First-principles data

According to WC, Ga2Ir4TiHf (Cmmm) (remark: doubtful: it includes the strain energy of another functional's geometry) has an energy of mixing from TiIr2Ga and HfIr2Ga in the I4/mmm structure of 8.586 meV/atom.